Computed values

According to SOGGA, ZrCo2Sb2 (I4/mmm) has a lowest optical phonon at the zone centre (negative if imaginary) of 80.48 cm⁻¹.
At the DFT-PBEsol level, tetragonal Al4 Cu1 Ru1 (P4/mcc, tetragonal) shows a lowest optical phonon at the zone centre (negative if imaginary) of 92.56 cm⁻¹.